Relaxed structures from a DFT study of randomly placed As atoms on Ir sites in Ir (Fm-3m); 12.0 per 100 lattice sites

They can include metastable forms, forms that only their symmetry keeps from distorting, and reference structures, such as a clean host or a free molecule. Many lattices were held, and may come from another functional. Learned potentials proposed many of the starting structures, and made any amorphous part.

A periodic cell (25 As and 183 Ir atoms), relaxed in PBEsol with the lattice free:
208
Lattice="3.8577 -9.6577 9.6523 3.8312 -7.7177 -11.5635 13.4676 5.7956 0.0147" pbc="T T T"
Ir 5.71 -7.712 -9.653
Ir 9.313 -4.022 -9.655
As 7.694 -5.988 -9.587
Ir 11.48 -5.796 -9.623
Ir 17.248 -3.863 -9.647
Ir 13.213 -3.693 -9.582
Ir 15.343 -1.981 -9.565
As 5.756 -9.689 -7.971
Ir 5.804 -5.732 -7.782
Ir 9.602 -9.639 -7.69
Ir 3.82 -7.715 -7.679
Ir 11.53 -7.705 -7.707
Ir 13.444 -5.772 -7.705
Ir 17.291 -5.781 -7.669
Ir 15.349 -3.865 -7.675
Ir 15.385 0.052 -7.67
Ir 7.662 -7.775 -7.634
Ir 9.666 -5.774 -7.633
As 11.481 -3.984 -7.631
Ir 7.722 -3.838 -7.595
Ir 13.523 -1.871 -7.625
Ir 9.64 -11.593 -5.764
Ir 11.554 -9.631 -5.796
As 5.826 -7.767 -5.848
Ir 9.63 -7.735 -5.761
Ir 13.457 -7.707 -5.764
Ir 17.27 -7.694 -5.765
Ir 7.679 -5.803 -5.791
Ir 15.359 -5.806 -5.77
Ir 5.715 -3.827 -5.836
Ir 13.45 -3.85 -5.767
Ir 17.16 -3.846 -5.767
Ir 13.442 0.001 -5.758
Ir 7.806 -9.711 -5.75
Ir 3.983 -5.844 -5.743
Ir 11.552 -5.841 -5.709
Ir 9.621 -3.849 -5.689
Ir 7.679 -1.985 -5.735
Ir 11.486 -1.9 -5.702
Ir 15.388 -1.87 -5.744
As 5.772 -11.636 -5.634
Ir 5.719 -9.603 -3.991
Ir 3.619 -3.763 -3.996
Ir 7.766 -0.021 -3.982
Ir 11.572 -11.564 -3.861
Ir 9.688 -9.647 -3.858
Ir 7.756 -7.74 -3.865
Ir 15.377 -7.723 -3.858
Ir 11.55 -3.866 -3.855
Ir 5.714 -1.908 -3.924
Ir 9.63 -13.488 -3.822
Ir 7.739 -11.543 -3.812
Ir 15.427 -11.536 -3.803
Ir 13.481 -9.663 -3.832
Ir 17.333 -9.586 -3.85
Ir 3.765 -7.753 -3.81
Ir 11.562 -7.742 -3.807
Ir 19.237 -7.655 -3.846
As 5.683 -5.796 -3.807
Ir 9.592 -5.809 -3.842
Ir 13.452 -5.8 -3.841
Ir 17.277 -5.77 -3.834
Ir 7.477 -3.958 -3.833
Ir 15.344 -3.851 -3.823
Ir 13.44 -1.924 -3.847
Ir 11.584 -0.014 -3.815
Ir 15.371 -0.007 -3.816
Ir 13.471 1.945 -3.828
Ir 9.526 -2.107 -3.656
As 15.395 -13.646 -2.04
Ir 11.559 -13.501 -2.014
Ir 17.536 -11.541 -2.037
Ir 5.783 -7.727 -1.964
Ir 3.88 -5.663 -2.027
As 9.664 -4.047 -1.951
Ir 3.835 -1.961 -1.954
As 7.559 -1.737 -2.032
Ir 7.712 -17.35 -1.918
Ir 9.604 -15.397 -1.901
Ir 7.712 -13.432 -1.911
Ir 5.727 -11.575 -1.935
Ir 9.692 -11.556 -1.924
Ir 13.509 -11.636 -1.874
Ir 11.539 -9.658 -1.897
As 7.683 -9.637 -1.914
Ir 15.439 -9.611 -1.911
Ir 13.492 -7.759 -1.901
Ir 9.667 -7.745 -1.88
Ir 17.285 -7.675 -1.899
Ir 7.772 -5.889 -1.871
Ir 11.593 -5.815 -1.896
As 15.369 -5.748 -1.893
Ir 1.903 -3.864 -1.929
Ir 13.45 -3.88 -1.889
Ir 17.324 -3.842 -1.933
Ir 15.344 -1.971 -1.904
Ir 11.567 -1.909 -1.877
Ir 5.728 -0.011 -1.944
Ir 13.48 -0.008 -1.89
As 9.74 0.184 -1.939
Ir 11.557 1.898 -1.93
As 19.237 -9.648 -1.844
Ir 13.393 3.826 -1.783
As 5.678 -3.862 -1.717
Ir 5.802 1.943 -0.081
Ir 7.65 -15.483 0.02
As 9.489 -13.345 0.024
Ir 11.575 -11.579 0.021
Ir 7.655 -11.534 0
As 15.402 -11.399 -0.021
Ir 13.447 -9.639 0.046
Ir 17.344 -9.643 0.031
Ir 15.366 -7.756 0.036
As 3.881 -7.652 -0.028
Ir 7.683 -7.728 0.026
Ir 11.555 -7.726 0.047
Ir 19.257 -7.676 0.03
Ir 5.77 -5.843 0.009
Ir 13.47 -5.811 0.035
Ir 17.298 -5.775 0.029
Ir 7.7 -3.91 0.042
Ir 11.598 -3.887 0.037
Ir 1.91 -1.944 0.01
Ir 5.787 -1.949 0.007
Ir 13.475 -1.935 0.029
Ir 15.421 -0.059 -0.017
Ir 3.857 -0.019 -0.021
Ir 7.685 -0.01 0.018
Ir 9.639 -9.674 0.059
Ir 5.697 -9.622 0.052
Ir 9.646 -5.842 0.065
Ir 3.787 -3.878 0.052
Ir 15.389 -3.825 0.07
Ir 11.616 0.019 0.064
Ir 13.518 1.883 0.056
Ir 9.688 1.988 0.101
As 11.475 3.88 0.065
As 9.657 -1.944 0.233
Ir 13.577 -11.747 1.828
Ir 7.682 -13.528 1.944
Ir 9.635 -11.579 1.943
Ir 5.778 -11.543 1.922
Ir 7.716 -9.635 1.918
Ir 13.469 -7.71 1.946
Ir 17.295 -7.719 1.906
Ir 7.693 -5.806 1.939
Ir 15.399 -5.797 1.932
Ir 5.783 -3.859 1.919
Ir 9.621 -3.841 1.923
Ir 3.858 -1.924 1.919
Ir 5.754 0.01 1.941
Ir 9.62 0.035 1.931
Ir 11.595 -9.676 1.984
Ir 15.386 -9.672 1.988
Ir 5.795 -7.732 1.972
Ir 9.624 -7.741 1.98
Ir 3.849 -5.779 1.958
Ir 11.521 -5.783 1.972
Ir 1.92 -3.891 1.952
Ir 13.463 -3.868 1.969
Ir 17.297 -3.865 1.988
Ir 7.671 -1.927 1.954
Ir 11.576 -1.918 1.966
Ir 15.378 -1.917 1.987
Ir 13.49 0.01 1.961
Ir 11.557 1.924 1.989
Ir 7.682 -11.537 3.821
Ir 5.785 -9.672 3.824
As 13.457 -9.746 3.776
Ir 9.634 -9.644 3.841
As 19.198 -7.754 3.815
Ir 9.602 -5.751 3.825
Ir 7.702 -3.864 3.846
Ir 15.392 -3.865 3.844
Ir 3.859 -7.695 3.864
Ir 7.7 -7.709 3.897
Ir 15.426 -7.716 3.872
Ir 11.481 -7.631 3.895
Ir 5.805 -5.802 3.864
Ir 13.488 -5.797 3.852
Ir 17.327 -5.836 3.872
Ir 3.91 -3.872 3.856
Ir 11.534 -3.852 3.851
Ir 9.617 -1.912 3.864
Ir 13.478 -1.932 3.913
Ir 11.55 -0.026 3.879
Ir 15.398 0.019 3.856
Ir 13.492 -7.733 5.739
As 17.373 -3.781 5.738
Ir 7.629 -9.688 5.81
As 9.549 -7.907 5.768
Ir 5.795 -7.718 5.807
Ir 15.406 -5.891 5.77
Ir 3.908 -5.775 5.78
As 11.536 -5.786 5.833
Ir 7.703 -5.746 5.775
Ir 9.626 -3.841 5.789
Ir 11.513 -1.931 5.769
Ir 15.424 -1.766 5.794
Ir 5.635 -11.473 5.915
As 13.581 -3.712 5.87
Ir 15.528 -3.854 7.472
Ir 9.642 -5.822 7.618
Ir 11.616 -7.831 7.733
Ir 7.668 -7.706 7.735
Ir 13.516 -5.82 7.666
Ir 5.772 -9.62 7.785
Ir 3.857 -7.656 7.762

A periodic cell (25 As and 183 Ir atoms), relaxed in PBEsol with the lattice free:
208
Lattice="3.8437 -7.7011 -11.571 -11.5815 3.8356 -7.721 7.7282 11.556 -3.8464" pbc="T T T"
Ir -0.028 5.815 -21.27
Ir -1.951 3.855 -21.212
Ir -5.803 -1.915 -19.316
Ir -3.889 -0.004 -19.287
Ir -1.99 1.906 -19.318
Ir -3.869 3.852 -19.308
Ir -0.018 3.861 -19.307
Ir -1.904 5.732 -19.271
Ir 1.92 5.776 -19.297
Ir 0.02 7.703 -19.279
As -0.168 1.925 -17.527
Ir -7.72 -1.928 -17.374
Ir -3.926 -1.909 -17.387
Ir -5.804 0.002 -17.371
Ir -1.987 -0.027 -17.361
Ir 3.92 1.958 -17.387
Ir -1.972 3.839 -17.36
Ir 5.737 3.937 -17.367
As 3.744 5.685 -17.372
Ir 0.016 5.766 -17.383
Ir -1.915 7.689 -17.384
Ir -5.807 -3.854 -17.317
Ir -3.873 1.914 -17.343
Ir 1.851 3.703 -17.329
Ir -3.867 5.792 -17.345
Ir 1.927 7.701 -17.339
Ir -0.002 9.626 -17.346
Ir -3.872 -3.842 -15.463
Ir -1.985 -1.922 -15.463
Ir 1.888 -1.942 -15.464
Ir -7.723 0.004 -15.462
Ir -0.023 0.013 -15.494
Ir -2.022 1.895 -15.452
Ir 1.936 5.746 -15.482
Ir 3.86 7.738 -15.465
Ir 1.913 9.624 -15.451
Ir -0.047 -3.806 -15.379
Ir -5.805 -1.926 -15.438
Ir -3.891 -0.023 -15.427
Ir 3.871 0.062 -15.412
Ir -5.799 1.905 -15.423
Ir 5.762 1.944 -15.399
Ir -3.867 3.836 -15.423
Ir 3.86 3.844 -15.41
Ir 7.698 3.891 -15.407
As -0.067 4.041 -15.361
Ir -5.729 5.778 -15.414
Ir -1.944 5.779 -15.433
Ir 5.799 5.8 -15.4
Ir -3.835 7.722 -15.415
Ir 0.016 7.659 -15.419
Ir -1.927 9.597 -15.443
As 2.038 1.917 -15.236
As 3.841 -1.86 -13.554
Ir -0.052 1.923 -13.603
Ir 3.834 5.797 -13.554
Ir 5.762 7.765 -13.611
Ir -0.049 -5.767 -13.514
Ir -1.997 -3.904 -13.547
Ir 1.901 -3.899 -13.511
Ir -3.876 -1.947 -13.536
Ir 7.683 -1.916 -13.505
As -0.039 -1.839 -13.545
Ir 1.905 -0.053 -13.497
Ir -9.604 -0.008 -13.517
Ir -5.817 -0.016 -13.518
Ir -1.964 0.007 -13.514
Ir -7.721 1.908 -13.5
Ir -3.905 1.9 -13.508
Ir 7.694 1.933 -13.497
Ir -5.778 3.835 -13.493
Ir -1.979 3.816 -13.479
Ir 1.964 3.926 -13.46
Ir 5.796 3.865 -13.467
As 9.498 3.876 -13.451
Ir -3.869 5.794 -13.538
Ir 7.652 5.881 -13.46
Ir -5.766 7.703 -13.481
Ir -1.911 7.704 -13.501
Ir 3.787 9.517 -13.471
Ir -3.855 9.606 -13.504
Ir -0.034 9.619 -13.513
Ir -1.911 11.547 -13.477
Ir 5.777 0.009 -13.449
Ir 3.909 1.932 -13.44
Ir -0.02 5.775 -13.436
As 1.938 7.655 -13.441
Ir 1.886 -5.702 -11.563
Ir 3.842 -3.862 -11.588
Ir -0.031 -3.822 -11.607
Ir -1.978 -1.937 -11.609
Ir -7.728 -0.034 -11.557
Ir -3.887 -0.035 -11.6
Ir -0.035 0.016 -11.613
Ir -9.635 1.938 -11.579
Ir -5.803 1.901 -11.579
Ir -1.962 1.919 -11.626
As 1.987 1.909 -11.581
Ir -7.697 3.837 -11.583
Ir 0.046 3.76 -11.594
Ir 7.778 3.827 -11.566
Ir -3.889 3.865 -11.599
As 5.787 5.649 -11.553
Ir -5.811 5.763 -11.581
Ir -1.964 5.751 -11.609
Ir 9.68 5.763 -11.565
Ir -3.855 7.68 -11.561
Ir -1.947 9.63 -11.568
Ir 1.879 9.615 -11.578
Ir 0.032 11.534 -11.563
Ir 1.952 -1.932 -11.53
Ir 5.812 -1.915 -11.542
Ir 3.893 0.019 -11.524
Ir 5.803 1.962 -11.52
Ir 3.877 3.912 -11.534
Ir 1.963 5.784 -11.543
Ir 4.195 7.581 -11.523
Ir -0.071 7.71 -11.541
As 7.908 7.781 -11.526
Ir -5.758 9.632 -11.548
Ir -3.845 11.549 -11.538
Ir -1.9 13.387 -11.544
As -0.163 5.713 -9.796
Ir 0.012 -1.879 -9.716
Ir 3.881 -1.919 -9.661
Ir -5.809 -0.063 -9.665
Ir 1.91 0.011 -9.695
Ir -7.707 1.904 -9.656
As -3.881 1.874 -9.657
Ir -2.015 3.849 -9.679
Ir -5.815 3.856 -9.652
Ir -7.735 5.785 -9.664
Ir -3.871 5.782 -9.669
Ir 7.679 5.78 -9.704
As 2.091 7.707 -9.656
Ir -0.052 9.62 -9.664
Ir 1.926 -3.828 -9.641
Ir -1.993 -0.108 -9.647
Ir 5.812 0.015 -9.638
As -0.287 1.77 -9.639
Ir 3.877 1.954 -9.595
Ir -9.651 3.801 -9.641
Ir 5.789 3.842 -9.599
Ir 1.971 3.945 -9.566
Ir -5.793 7.679 -9.649
Ir -1.962 7.736 -9.622
Ir 3.808 9.541 -9.634
Ir -3.864 9.633 -9.624
Ir -1.913 11.549 -9.616
Ir 1.921 11.487 -9.632
Ir 0.014 13.465 -9.627
Ir 3.842 5.829 -9.515
Ir 5.852 7.796 -9.357
Ir -2.109 1.871 -7.756
As -11.463 3.781 -7.847
Ir 0.144 7.634 -7.847
Ir -3.885 7.698 -7.753
As 7.915 7.673 -7.809
Ir -1.823 -2.006 -7.712
Ir 1.977 -1.868 -7.725
Ir -3.848 -0.221 -7.714
Ir 0.012 0.046 -7.749
As 3.832 0.041 -7.74
Ir -5.67 1.824 -7.724
Ir 1.979 1.948 -7.683
As -7.661 3.771 -7.735
Ir 3.866 3.82 -7.686
Ir -3.884 3.922 -7.74
Ir 5.784 5.714 -7.685
Ir -5.787 5.805 -7.722
Ir -1.963 5.758 -7.723
Ir -1.907 9.575 -7.699
Ir 1.953 9.634 -7.686
As 5.705 9.807 -7.717
Ir -0.008 11.503 -7.713
Ir 3.853 11.543 -7.698
Ir 2.016 5.734 -7.551
As 0.086 3.879 -7.489
Ir 3.982 7.744 -7.506
Ir 0.066 -1.837 -5.853
Ir -0.093 1.93 -5.859
As -1.779 7.525 -5.911
Ir -1.916 -0.022 -5.817
Ir 3.936 1.922 -5.79
As -3.885 1.976 -5.751
Ir -5.833 3.858 -5.837
Ir -1.998 3.865 -5.776
Ir -3.921 5.765 -5.786
Ir 1.938 7.704 -5.768
Ir 7.694 9.549 -5.833
Ir 1.902 0.051 -5.734
Ir 1.985 3.758 -5.658
Ir 3.876 5.714 -5.719
Ir 0.038 5.771 -5.739
Ir 3.74 9.708 -5.697
Ir 5.796 11.583 -5.704
As 5.777 7.653 -5.59
Ir -5.782 1.922 -3.933
Ir -1.932 1.899 -3.861
As 1.883 1.892 -3.862
Ir -0.046 3.861 -3.885
Ir 5.75 9.577 -3.874
Ir -0.04 -0.028 -3.816
Ir 3.928 3.888 -3.803
Ir 1.953 5.761 -3.849
Ir 3.823 7.701 -3.829
Ir 0.015 1.969 -1.948
Ir 1.932 3.878 -1.896

A periodic cell (25 As and 183 Ir atoms), relaxed in PBEsol with the lattice free:
208
Lattice="-0.0226 11.5647 -7.7036 -0.0078 -7.7161 -11.5647 -15.4391 0.0162 -0.0212" pbc="T T T"
Ir -11.657 1.983 -17.399
Ir -9.658 3.809 -17.371
Ir -1.928 3.846 -17.35
Ir -13.555 3.91 -17.413
Ir -7.727 1.882 -17.293
Ir -3.868 1.929 -17.349
Ir -5.811 3.867 -17.302
As -15.401 1.821 -17.238
Ir -11.603 0.048 -15.461
Ir -7.752 3.845 -15.462
Ir -5.784 -1.93 -15.402
Ir -1.974 -1.913 -15.43
Ir -7.718 -0.042 -15.427
Ir -3.881 -0.019 -15.421
Ir -0.035 0.005 -15.411
Ir -5.791 1.919 -15.425
Ir -1.98 1.942 -15.406
Ir -13.507 1.974 -15.409
Ir -9.7 1.973 -15.383
Ir -11.61 3.845 -15.4
Ir -3.876 3.844 -15.422
Ir -15.461 3.896 -15.429
Ir -13.559 5.803 -15.435
Ir -9.668 5.788 -15.385
Ir -1.964 5.754 -15.4
Ir -5.891 5.827 -15.345
As -11.638 -1.77 -13.714
Ir -13.673 -3.853 -13.562
As -7.795 1.939 -13.557
Ir -11.652 5.831 -13.569
Ir -5.772 -3.852 -13.514
Ir -9.623 -3.841 -13.519
Ir -1.948 -3.848 -13.545
Ir -15.423 -1.876 -13.542
Ir -7.744 -1.915 -13.5
Ir -3.848 -1.93 -13.496
Ir -9.677 -0.002 -13.505
Ir -5.762 -0.022 -13.486
Ir -1.938 0.024 -13.518
Ir -13.545 0.066 -13.517
Ir -11.587 1.913 -13.491
Ir -3.856 1.897 -13.494
Ir -0.048 1.952 -13.509
Ir -5.697 3.829 -13.49
Ir -13.529 3.866 -13.516
Ir -1.949 3.854 -13.488
Ir -3.838 5.766 -13.491
Ir -0.026 5.786 -13.467
Ir -9.719 3.981 -13.415
As -7.586 5.584 -13.438
Ir -5.695 7.707 -13.443
Ir -5.749 -5.86 -11.565
Ir -9.619 -5.822 -11.59
As -7.762 -3.85 -11.56
Ir -3.889 -3.874 -11.585
As -11.41 -3.718 -11.637
Ir -13.531 -1.902 -11.599
Ir -5.781 -1.927 -11.564
As -1.983 -1.928 -11.561
Ir -15.438 0.021 -11.599
Ir -11.621 0.032 -11.563
Ir -7.682 0.001 -11.592
Ir -3.848 -0.008 -11.564
Ir -13.54 1.936 -11.585
Ir -1.923 1.896 -11.562
Ir -9.735 1.972 -11.596
Ir -7.644 3.677 -11.566
Ir -11.657 3.842 -11.576
Ir -3.858 3.837 -11.564
Ir -15.45 3.87 -11.571
Ir -5.765 5.734 -11.562
Ir -13.536 5.782 -11.583
Ir -1.947 5.787 -11.578
Ir -7.734 7.533 -11.622
Ir -15.442 7.724 -11.62
Ir -11.591 7.695 -11.609
As -13.631 -5.66 -11.539
Ir -0.075 -3.656 -11.538
Ir -9.624 -1.844 -11.532
Ir -5.676 1.888 -11.543
As -9.77 5.851 -11.485
Ir -3.867 7.671 -11.533
As -2.094 -5.717 -11.423
Ir -7.841 9.634 -9.779
Ir -7.729 -5.819 -9.71
Ir -13.539 -3.83 -9.683
Ir -9.728 -3.82 -9.667
Ir -11.633 -1.886 -9.682
Ir -13.53 0.027 -9.651
Ir -9.682 0.031 -9.663
Ir -5.759 -0.045 -9.653
As -7.877 1.901 -9.687
Ir -13.538 3.873 -9.67
Ir -9.665 3.866 -9.659
Ir -1.954 3.856 -9.669
Ir -11.613 5.792 -9.669
Ir -0.032 5.781 -9.681
Ir -13.53 7.738 -9.697
Ir -5.826 7.664 -9.69
Ir -3.893 9.617 -9.657
Ir -11.62 9.667 -9.658
Ir -3.912 -5.795 -9.593
Ir -5.735 -3.869 -9.645
Ir -1.936 -3.876 -9.575
Ir -3.84 -1.953 -9.642
Ir -15.426 -1.879 -9.603
Ir -7.708 -1.871 -9.597
Ir -1.916 -0.002 -9.613
Ir -3.835 1.91 -9.625
Ir -0.015 1.92 -9.634
Ir -11.608 1.964 -9.638
Ir -5.766 3.856 -9.635
Ir -7.697 5.725 -9.621
Ir -3.845 5.769 -9.621
Ir -9.657 7.689 -9.555
Ir -1.959 7.684 -9.639
Ir -0.025 9.558 -9.648
As -11.439 -5.858 -9.457
Ir -15.436 -5.727 -9.548
As -7.789 -3.919 -7.987
As -0.054 11.356 -7.87
Ir -9.75 -1.843 -7.777
As -5.872 9.592 -7.751
Ir -7.686 11.509 -7.752
Ir -3.872 -3.861 -7.692
Ir -11.605 -3.793 -7.726
Ir -0.019 -3.84 -7.69
Ir -13.544 -1.908 -7.744
Ir -5.797 -1.925 -7.69
Ir -1.916 -1.915 -7.703
Ir -7.719 0.032 -7.724
Ir -3.851 -0.038 -7.732
Ir -0.013 0.036 -7.678
Ir -11.597 0.058 -7.743
Ir -13.515 1.947 -7.734
Ir -9.653 1.944 -7.675
Ir -1.972 1.923 -7.713
As -0.114 3.765 -7.693
Ir -11.589 3.861 -7.737
Ir -7.743 3.893 -7.71
Ir -3.831 3.872 -7.722
Ir -9.685 5.776 -7.722
Ir -5.783 5.777 -7.717
Ir -1.935 5.789 -7.718
As -13.429 5.928 -7.719
Ir -11.592 7.718 -7.741
Ir -7.717 7.706 -7.744
Ir -3.886 7.697 -7.718
Ir -0.045 7.67 -7.72
Ir -2.036 9.631 -7.74
Ir -13.532 9.656 -7.739
Ir -9.632 9.66 -7.725
Ir -11.604 11.536 -7.732
Ir -3.848 11.552 -7.7
As -5.744 1.911 -7.548
Ir -9.656 -3.721 -5.893
As -7.558 -1.959 -5.877
Ir -11.619 -1.889 -5.868
Ir -13.498 -0.007 -5.86
Ir -1.945 -3.862 -5.8
Ir -13.51 -3.837 -5.816
Ir -3.857 -1.932 -5.79
Ir -0.015 -1.929 -5.774
Ir -9.655 0.026 -5.841
Ir -5.753 -0.019 -5.759
Ir -1.965 0.008 -5.807
Ir -11.635 1.921 -5.815
Ir -7.748 1.942 -5.786
Ir -3.833 1.947 -5.762
Ir -1.958 3.841 -5.76
Ir -13.526 3.916 -5.829
Ir -9.668 3.901 -5.807
Ir -5.776 3.86 -5.777
Ir -7.675 5.768 -5.811
Ir -3.89 5.784 -5.802
Ir -0.06 5.817 -5.783
Ir -13.489 7.737 -5.798
Ir -5.798 7.699 -5.765
Ir -1.974 7.701 -5.786
As -9.689 7.805 -5.768
Ir -15.413 1.925 -5.733
Ir -11.568 5.77 -5.738
Ir -1.958 -1.975 -3.876
Ir -13.496 -1.923 -3.917
Ir -11.533 -0.071 -3.915
Ir -3.871 -0.01 -3.885
Ir -5.783 1.962 -3.89
As -13.475 2.082 -3.854
Ir -11.625 3.86 -3.872
Ir -7.689 3.879 -3.86
Ir -3.851 3.876 -3.853
Ir -0.067 3.906 -3.901
Ir -13.559 5.808 -3.929
Ir -9.599 5.764 -3.879
As -9.813 -2.008 -3.821
Ir -5.77 -1.975 -3.836
As -0.107 -0.093 -3.815
As -7.57 0.106 -3.769
Ir -1.901 1.913 -3.823
As -9.872 2.015 -3.721
Ir -13.558 0.075 -2.148
Ir -1.999 -0.052 -2.015
Ir -3.852 1.924 -1.953
Ir -5.741 0.006 -1.943
Ir -9.688 0.066 -1.894
Ir -7.665 1.913 -1.916
Ir -11.664 2 -1.721
Ir -0.137 1.895 -1.523
